Task: estimate the r²SCAN ΔSCF on r²SCAN+rVV10 geometries result for an O atom (in C6H18HfN3O3; bonded to C, O and Hf) of the adsorbed product of the step O-Hf(NMe2)3* + O3 → O-Hf(NMe2)2(NMeCH2-OOOH)* (earlier: Hf(NMe2)4 binds at O-H and loses NMe2 as HNMe2) on hydroxylated m-HfO2(-111) slab with 2.3 singly coordinated and 2.3 bridge-bonded OH groups per nm² of surface (surface coverage 0.76 nm⁻²) (remark: not checked against measurements; the product may have lower forms).
Answer: initial-state component of the O 1s binding-energy shift with respect to O bonded to one other O in the free O3 molecule -0.74 eV

Task: estimate the PBEsol ΔSCF on HSE06 geometries result for an O atom (bonded to 2 Si at 1.61 to 1.62 Å with an angle of 156°; 3.7 Å from the defect's centre; 2.1 Å into the amorphous SiO2 from the interface) at a Si dangling bond (backed by three Si) (charge 0; spin moment 1 μB; 0.9 Å into the Si from the interface) in a stack of SiO2 on Si(001) under 1.5% biaxial tension (remark: atoms' shifts narrowly missed their lab check; one small model of the interface).
Answer: O 1s binding energy shift due to initial-state effects, relative to the line averaged over the interior of the amorphous SiO2 before the defect is introduced 0.20 eV and core-hole relaxation contribution to the O 1s chemical shift vs. the defect-free a-SiO2 interior average -0.32 eV

Q: What does r²SCAN ΔSCF on r²SCAN+rVV10 geometries give for an O atom (in O2; bonded to O, and to C of the surface) of reacted O2 (turned into CH3O2 (with CH3 from the slab, on Si)) on α-cristobalite SiO2(101) with a surface Si–CH3 density of 4.9 nm⁻² (surface coverage 0.61 nm⁻²) (remark: not checked against measurements; other products may be lower)?
A: The O 1s initial-state shift vs. O bound to 2 H in H2O(g) is 1.71 eV.

Q: What does PBEsol ΔSCF on HSE06 geometries give for an O atom (bonded to 3 Al at 1.75 to 1.89 Å; 5.3 Å from the defect's centre; 3.4 Å into the amorphous Al2O3 from the interface at the Ga face (0001) of Al0.25Ga0.75N) at an O vacancy (charge +1; spin moment 1 μB; 4.8 Å into the amorphous Al2O3 from the interface at the Ga face (0001) of Al0.25Ga0.75N) in a stack of Al2O3/Al0.25Ga0.75N(0001) (remark: atoms' shifts narrowly missed their lab check; one small model of the interface; the glass has partly ordered; atoms move off their sites)?
A: The O 1s binding energy shift due to initial-state effects, relative to the line averaged over the interior of the amorphous Al2O3 before the defect is introduced is 0.23 eV and the core-hole relaxation contribution to the O 1s chemical shift vs. the defect-free a-Al2O3 interior average is 0.02 eV.

Task: estimate the r²SCAN ΔSCF on r²SCAN+rVV10 geometries result for an O atom (bonded to Mo) of intact adsorbed MoO2Cl2 on hydroxylated wurtzite ZnO(0001) surface with 5.6 OH per nm² in bridge sites (surface coverage 0.92 nm⁻²) (remark: its lab check passed, but had no case like this; the slab has an unscreened polarization field; partly dissociated, with a bond stretched by over 18%; the slab's own field lowers the top's lines by roughly 0.2 eV against the substrate's; a bond of the surface opens).
Answer: O 1s BE shift from the substrate line (initial-state part only) 1.03 eV

Q: What does r²SCAN ΔSCF on r²SCAN+rVV10 geometries give for a surface O atom (bonded to H and 2 La, and to Hf of the adsorbate; 0.1 Å above the adsorbate-free surface's top heavy atom) beside the adsorbed product of the step O-H* + Hf(NMe2)4 → O-Hf(NMe2)3* + HNMe2 on hydroxylated (0001) surface of hexagonal La2O3 with 10.0 OH groups per nm² (surface coverage 0.83 nm⁻²) (remark: its lab check passed, but had no case like this; one of several forms of this termination; the surface is metastable, as it has a lower form; the substrate's O line converged slowly; the product may have lower forms)?
A: The O 1s BE shift from the substrate line (initial-state part only) is 1.42 eV.

Q: What does PBEsol ΔSCF on HSE06 geometries give for an O atom (bonded to 2 Si at 1.62 to 1.63 Å with an angle of 147°; 3.2 Å from the defect's centre; 3.8 Å into the amorphous SiO2 from the interface at the Si face (0001) of 4H-SiC) at a Si dangling bond (backed by three O) (charge 0; spin moment 1 μB; 4.6 Å into the amorphous SiO2 from the interface at the Si face (0001) of 4H-SiC) in a stack of SiO2 on the basal planes of 4H-SiC (remark: atoms' shifts narrowly missed their lab check; one small model of the interface)?
A: The O 1s binding energy shift due to initial-state effects, relative to the line averaged over the interior of the amorphous SiO2 before the defect is introduced is -0.03 eV and the core-hole relaxation contribution to the O 1s chemical shift vs. the defect-free a-SiO2 interior average is -0.14 eV.

Task: estimate the PBEsol ΔSCF on HSE06 geometries result for an O atom (bonded to 2 Hf at 1.93 to 1.94 Å with an angle of 154°; 5.7 Å from the defect's centre; 4.7 Å into the amorphous HfO2 from the interface) at an O vacancy (charge -1; spin moment 1 μB; 1.7 Å into the amorphous HfO2 from the interface) in a stack of all-amorphous HfO2-on-Al2O3 stack (remark: atoms' shifts narrowly missed their lab check; one small model of the interface; includes a wider rearrangement of the stack).
Answer: O 1s binding energy shift due to initial-state effects, relative to the line averaged over the interior of the amorphous HfO2 before the defect is introduced -0.43 eV and core-hole relaxation contribution to the O 1s chemical shift vs. the defect-free a-HfO2 interior average 0.03 eV

Q: What does r²SCAN ΔSCF on r²SCAN+rVV10 geometries give for an O atom (bonded to H and C; donating an H bond to F) of intact adsorbed HCOOH on F-terminated amorphous Al2O3 (7.2 F nm⁻²) (surface coverage 0.90 nm⁻²) (remark: its lab check passed, but had no case like this; one small patch, and a learned potential made the glass; the surface is metastable, as it has a lower form)?
A: The O 1s BE shift from the substrate line (initial-state part only) is 2.51 eV.

Task: estimate the r²SCAN ΔSCF on r²SCAN+rVV10 geometries result for an O atom (bonded to C; one of 6 alike) of intact adsorbed dicobalt hexacarbonyl tert-butylacetylene on Ir(111)-(2×2) with 0.25 ML of O in fcc sites (surface coverage 0.98 nm⁻²) (remark: not checked against measurements; at best metastable, as a reacted form is lower).
Answer: initial-state part of the O 1s shift (relative to O bonded to C in gaseous CCTBA, after adding the adsorbate-free surface's work function) 1.17 eV

Task: estimate the r²SCAN ΔSCF on r²SCAN+rVV10 geometries result for an O atom (bonded to C; O-C 1.18 Å) of intact adsorbed Co(CO)3(NO) on clean Si(100)-p(2×2) surface with asymmetric dimers (surface coverage 0.85 nm⁻²) (remark: not checked against measurements).
Answer: initial-state component of the O 1s binding energy shift with respect to O bound to C in gaseous Co(CO)3(NO) -0.74 eV

Q: What does PBEsol ΔSCF on HSE06 geometries give for an O atom (bonded to 2 Al at 1.79 to 1.80 Å, 1 Zn at 2.02 Å and 1 In at 2.41 Å; 3.2 Å from the defect's centre; 0.7 Å into the amorphous In3GaZn2O8 from the interface) at an O vacancy with added NH (charge +3; spin moment 1 μB; 1.0 Å into the amorphous In3GaZn2O8 from the interface) in a stack of amorphous Al2O3 on amorphous In3GaZn2O8 (remark: atoms' shifts narrowly missed their lab check; one small model of the interface; includes a wider rearrangement of the stack; atoms move off their sites)?
A: The initial-state term of ΔEB(O 1s) relative to the same atom in the defect-free model is 1.84 eV and the core-hole screening contribution to the O 1s shift with respect to the same atom in the absence of the defect is -0.30 eV.

Q: What does PBEsol ΔSCF on HSE06 geometries give for an O atom (bonded to 1 H at 0.97 Å, 1 Al at 1.94 Å, 1 Cu at 2.09 Å and 1 Ga at 2.10 Å; bonded to the added H and Cu; 0.7 Å into the amorphous InGaZnO4 from the interface) at Cu on Ga's site with added H (charge 0; spin moment 1 μB; 1.6 Å into the amorphous InGaZnO4 from the interface) in a stack of amorphous Al2O3 on amorphous InGaZnO4 (remark: atoms' shifts narrowly missed their lab check; one small model of the interface)?
A: The O 1s binding energy shift due to initial-state effects, relative to the line averaged over the interior of the amorphous InGaZnO4 before the defect is introduced is 0.11 eV and the core-hole relaxation contribution to the O 1s chemical shift vs. the defect-free a-InGaZnO4 interior average is 1.10 eV.

Task: estimate the r²SCAN ΔSCF result for an Al–O defect pair (Al_C–O_C) in diamond (C) (charge +1, atom: O with 3 C at 1.62 Å and 1 Al at 1.75 Å, part of the defect) (remark: such values missed their lab check).
Answer: initial-state contribution to the O 1s core-level shift relative to interstitial O in charge state 0 5.40 eV

Q: What does r²SCAN ΔSCF give for substitutional Ag on the Ga site (Ag_Ga) in monoclinic InGaZnO4 [P2/m] (Ga and Zn ordered in rows, charge 0, atom: O with 1 Ga at 1.95 Å, 1 Ag at 2.02 Å and 2 Zn at 2.06 Å, 2.0 Å from the defect) (remark: such values missed their lab check)?
A: The O 1s initial-state CLS vs. the equivalent site in defect-free bulk is 1.10 eV.

Q: What does PBEsol ΔSCF on HSE06 geometries give for an O atom (bonded to 1 Al at 1.86 Å and 2 Zr at 2.05 to 2.13 Å; 2.9 Å from the defect's centre; 1.6 Å into the amorphous ZrO2 from the interface) at an O vacancy (charge +1; spin moment 1 μB; 3.1 Å into the amorphous ZrO2 from the interface) in a stack of all-amorphous ZrO2-on-Al2O3 stack (remark: atoms' shifts narrowly missed their lab check; one small model of the interface; includes a wider rearrangement of the stack)?
A: The O 1s binding energy shift due to initial-state effects, relative to the line averaged over the interior of the amorphous ZrO2 before the defect is introduced is 0.56 eV and the core-hole relaxation contribution to the O 1s chemical shift vs. the defect-free a-ZrO2 interior average is 0.35 eV.

Q: What does PBEsol ΔSCF on HSE06 geometries give for an O atom (bonded to 1 Si at 1.63 Å and 2 Hf at 2.02 to 2.35 Å; 3.3 Å from the defect's centre; at the interface) at an O vacancy (charge -1; spin moment 1 μB; 0.2 Å into the monoclinic HfO2 from the interface) in a stack of m-phase HfO2(001) on an amorphous SiO2 layer (remark: atoms' shifts narrowly missed their lab check; one small model of the interface)?
A: The O 1s core-level shift in the initial-state approximation, referenced to the average over interior sites of defect-free m-HfO2 is -0.63 eV and the final-state term of ΔEB(O 1s) relative to the mean EB inside defect-free monoclinic HfO2 is 0.66 eV.